Relaxed structures from a DFT study of the reaction GaH(g) → GaH* (adsorption of a growth species) on clean InN(10-10)

They can include metastable forms and reference structures, such as a clean host or a free molecule. Learned potentials proposed many of the starting structures, and made any amorphous part.

A slab (GaH17In48N48), relaxed in r2SCAN+rVV10 with the first 48 atoms held:
114
Lattice="14.1508 0 0 0 11.4112 0 0 0 25" pbc="T T F"
H 0 5.147 6
H 3.538 5.147 6
H 7.075 5.147 6
H 10.613 5.147 6
H 0 10.852 6
H 3.538 10.852 6
H 7.075 10.852 6
H 10.613 10.852 6
H 0 2.487 6.701
H 3.538 2.487 6.701
H 7.075 2.487 6.701
H 10.613 2.487 6.701
H 0 8.193 6.701
H 3.538 8.193 6.701
H 7.075 8.193 6.701
H 10.613 8.193 6.701
In 0 0 7.658
In 3.538 0 7.658
In 7.075 0 7.658
In 10.613 0 7.658
N 0 2.165 7.658
N 3.538 2.165 7.658
N 7.075 2.165 7.658
N 10.613 2.165 7.658
In 0 5.706 7.658
In 3.538 5.706 7.658
In 7.075 5.706 7.658
In 10.613 5.706 7.658
N 0 7.87 7.658
N 3.538 7.87 7.658
N 7.075 7.87 7.658
N 10.613 7.87 7.658
In 1.769 2.853 8.68
In 5.307 2.853 8.68
In 8.844 2.853 8.68
In 12.382 2.853 8.68
N 1.769 5.018 8.68
N 5.307 5.018 8.68
N 8.844 5.018 8.68
N 12.382 5.018 8.68
In 1.769 8.558 8.68
In 5.307 8.558 8.68
In 8.844 8.558 8.68
In 12.382 8.558 8.68
N 1.769 10.723 8.68
N 5.307 10.723 8.68
N 8.844 10.723 8.68
N 12.382 10.723 8.68
N 1.769 2.131 10.705
N 5.303 2.129 10.705
N 8.844 2.128 10.698
N 12.385 2.129 10.705
In 1.769 5.658 10.743
In 5.307 5.667 10.731
In 8.844 5.671 10.719
In 12.381 5.667 10.731
N 1.769 7.835 10.704
N 5.326 7.843 10.707
N 8.844 7.84 10.698
N 12.362 7.843 10.707
In 1.769 11.357 10.738
In 5.304 11.356 10.737
In 8.844 11.359 10.731
In 12.384 11.356 10.737
In 7.077 2.813 11.697
In 10.611 2.813 11.697
In 0 2.851 11.695
In 3.537 2.851 11.695
In 3.546 8.542 11.696
In 14.142 8.542 11.696
In 7.104 8.577 11.731
In 10.585 8.576 11.731
N 3.546 5.005 11.778
N 7.091 4.971 11.754
N 10.597 4.971 11.754
N 14.143 5.005 11.778
N 0.001 10.698 11.764
N 3.536 10.698 11.764
N 7.076 10.73 11.765
N 10.612 10.73 11.765
N 3.543 2.118 13.779
N 7.095 2.103 13.801
N 10.593 2.103 13.801
N 14.146 2.117 13.778
In 7.017 5.721 13.784
In 10.672 5.721 13.784
N 0.001 7.82 13.787
N 3.536 7.82 13.786
N 7.093 7.85 13.769
N 10.595 7.85 13.769
In 3.541 5.668 13.902
In 14.147 5.668 13.902
In 7.121 11.314 13.903
In 10.568 11.314 13.903
In 3.545 11.369 13.877
In 14.144 11.369 13.877
In 1.769 2.99 14.546
In 5.313 2.986 14.546
In 12.376 2.985 14.545
In 1.769 8.715 14.542
In 5.321 8.709 14.53
In 12.367 8.709 14.53
In 8.844 2.969 14.574
N 1.769 5.01 14.833
N 5.336 5.011 14.833
N 12.353 5.011 14.833
N 8.844 10.603 14.829
N 1.769 10.737 14.816
N 5.311 10.731 14.817
N 12.378 10.731 14.817
N 8.844 5.048 14.857
In 8.844 8.526 15.002
Ga 8.844 6.225 16.377
H 8.839 5.516 17.768

A slab (GaH17In48N48), relaxed in r2SCAN+rVV10 with the first 48 atoms held:
114
Lattice="14.1508 0 0 0 11.4112 0 0 0 25" pbc="T T F"
H 0 5.147 6
H 3.538 5.147 6
H 7.075 5.147 6
H 10.613 5.147 6
H 0 10.852 6
H 3.538 10.852 6
H 7.075 10.852 6
H 10.613 10.852 6
H 0 2.487 6.701
H 3.538 2.487 6.701
H 7.075 2.487 6.701
H 10.613 2.487 6.701
H 0 8.193 6.701
H 3.538 8.193 6.701
H 7.075 8.193 6.701
H 10.613 8.193 6.701
In 0 0 7.658
In 3.538 0 7.658
In 7.075 0 7.658
In 10.613 0 7.658
N 0 2.165 7.658
N 3.538 2.165 7.658
N 7.075 2.165 7.658
N 10.613 2.165 7.658
In 0 5.706 7.658
In 3.538 5.706 7.658
In 7.075 5.706 7.658
In 10.613 5.706 7.658
N 0 7.87 7.658
N 3.538 7.87 7.658
N 7.075 7.87 7.658
N 10.613 7.87 7.658
In 1.769 2.853 8.68
In 5.307 2.853 8.68
In 8.844 2.853 8.68
In 12.382 2.853 8.68
N 1.769 5.018 8.68
N 5.307 5.018 8.68
N 8.844 5.018 8.68
N 12.382 5.018 8.68
In 1.769 8.558 8.68
In 5.307 8.558 8.68
In 8.844 8.558 8.68
In 12.382 8.558 8.68
N 1.769 10.723 8.68
N 5.307 10.723 8.68
N 8.844 10.723 8.68
N 12.382 10.723 8.68
N 1.779 2.147 10.719
N 5.281 2.126 10.689
N 8.87 2.127 10.689
N 12.372 2.147 10.719
In 5.257 5.677 10.693
In 8.893 5.677 10.693
N 1.774 7.826 10.71
N 5.301 7.845 10.708
N 8.85 7.845 10.708
N 12.377 7.826 10.71
In 1.768 11.37 10.738
In 5.285 11.365 10.727
In 8.866 11.365 10.727
In 12.383 11.37 10.738
In 1.778 5.645 10.766
In 12.373 5.646 10.766
N 7.075 4.939 11.578
In 0 2.842 11.714
In 7.075 2.782 11.656
In 3.553 2.85 11.733
In 10.598 2.85 11.732
In 0 8.546 11.707
In 3.532 8.545 11.722
In 10.619 8.545 11.722
In 7.075 8.599 11.662
N 7.075 10.733 11.738
N 0 5.001 11.805
N 0 10.704 11.769
N 3.533 10.702 11.783
N 10.618 10.702 11.783
N 3.576 5.014 11.864
N 10.575 5.014 11.864
In 7.075 5.716 13.494
N 7.075 2.127 13.715
N 7.076 7.836 13.749
N 0 2.125 13.808
N 3.571 2.163 13.828
N 10.581 2.163 13.828
N 0 7.821 13.802
N 3.564 7.803 13.825
N 10.587 7.803 13.825
In 7.075 11.387 13.839
In 0 5.668 13.925
In 0 11.372 13.885
In 3.534 11.397 13.886
In 10.617 11.397 13.886
In 3.593 5.661 13.987
In 10.558 5.661 13.987
In 1.77 2.992 14.591
In 12.381 2.993 14.591
In 1.776 8.703 14.568
In 5.316 8.744 14.559
In 8.834 8.745 14.558
In 12.375 8.703 14.568
In 5.36 2.846 14.735
In 8.79 2.848 14.729
N 1.774 10.729 14.823
N 12.377 10.73 14.823
N 5.318 10.768 14.825
N 8.833 10.768 14.824
N 1.799 5.021 14.875
N 5.565 5.004 14.942
N 8.585 5.004 14.942
N 12.352 5.022 14.875
Ga 7.075 5.116 16.154
H 7.076 5.429 17.659

A slab (GaH17In48N48), relaxed in r2SCAN+rVV10 with the first 48 atoms held:
114
Lattice="14.1508 0 0 0 11.4112 0 0 0 25" pbc="T T F"
H 0 5.147 6
H 3.538 5.147 6
H 7.075 5.147 6
H 10.613 5.147 6
H 0 10.852 6
H 3.538 10.852 6
H 7.075 10.852 6
H 10.613 10.852 6
H 0 2.487 6.701
H 3.538 2.487 6.701
H 7.075 2.487 6.701
H 10.613 2.487 6.701
H 0 8.193 6.701
H 3.538 8.193 6.701
H 7.075 8.193 6.701
H 10.613 8.193 6.701
In 0 0 7.658
In 3.538 0 7.658
In 7.075 0 7.658
In 10.613 0 7.658
N 0 2.165 7.658
N 3.538 2.165 7.658
N 7.075 2.165 7.658
N 10.613 2.165 7.658
In 0 5.706 7.658
In 3.538 5.706 7.658
In 7.075 5.706 7.658
In 10.613 5.706 7.658
N 0 7.87 7.658
N 3.538 7.87 7.658
N 7.075 7.87 7.658
N 10.613 7.87 7.658
In 1.769 2.853 8.68
In 5.307 2.853 8.68
In 8.844 2.853 8.68
In 12.382 2.853 8.68
N 1.769 5.018 8.68
N 5.307 5.018 8.68
N 8.844 5.018 8.68
N 12.382 5.018 8.68
In 1.769 8.558 8.68
In 5.307 8.558 8.68
In 8.844 8.558 8.68
In 12.382 8.558 8.68
N 1.769 10.723 8.68
N 5.307 10.723 8.68
N 8.844 10.723 8.68
N 12.382 10.723 8.68
N 1.784 2.143 10.711
N 5.307 2.128 10.693
N 8.829 2.143 10.711
N 12.382 2.133 10.708
In 1.767 5.649 10.736
In 8.846 5.649 10.736
In 5.307 5.663 10.724
In 12.382 5.652 10.745
N 1.767 7.828 10.7
N 5.307 7.838 10.702
N 8.847 7.828 10.7
N 12.382 7.833 10.704
In 1.765 11.375 10.732
In 5.307 11.364 10.731
In 8.848 11.375 10.732
In 12.382 11.362 10.737
In 0.007 2.845 11.699
In 3.57 2.835 11.731
In 7.043 2.835 11.731
In 10.606 2.845 11.699
In 0.001 8.548 11.697
In 10.613 8.548 11.697
In 3.532 8.558 11.685
In 7.081 8.558 11.685
N 0.004 5 11.781
N 3.548 4.994 11.762
N 7.065 4.994 11.762
N 10.609 5 11.781
N 0.001 10.703 11.766
N 3.534 10.706 11.751
N 7.079 10.706 11.751
N 10.612 10.703 11.766
N 0.007 2.122 13.787
N 3.577 2.12 13.786
N 7.036 2.12 13.786
N 10.606 2.122 13.787
In 3.517 5.67 13.828
In 7.096 5.67 13.828
N 0.002 7.813 13.783
N 3.528 7.827 13.768
N 7.085 7.827 13.768
N 10.611 7.813 13.783
In 0.01 5.656 13.903
In 10.603 5.656 13.903
In 3.524 11.372 13.858
In 7.089 11.373 13.858
In 10.616 11.376 13.881
In 14.148 11.376 13.881
In 1.799 2.978 14.544
In 8.814 2.978 14.544
In 12.382 2.998 14.548
In 1.765 8.716 14.542
In 5.307 8.709 14.521
In 8.848 8.716 14.542
In 12.382 8.701 14.542
N 1.795 5.005 14.843
N 8.819 5.005 14.843
N 12.382 5.018 14.835
N 5.306 5.067 14.792
N 1.766 10.734 14.825
N 5.307 10.733 14.79
N 8.847 10.734 14.825
N 12.382 10.721 14.82
In 5.307 2.652 14.961
Ga 5.304 4.599 16.592
H 5.303 5.458 17.881
